ZnTe (dopant: P, doping density: 10^16.75/cm³, growth: 700 °C at anion share 0.4) by HSE (33% exact exchange) defect energies in mass action (remark: an upper limit) => log10 of the compensating charge per cm³ 12
tetragonal barium silver phosphide BaAgP (P4/nmm, no. 129) by r2SCAN+rVV10 => density 6.08 g/cm³, energy above competing phases 139 meV/atom, cohesive energy 3.73 eV/atom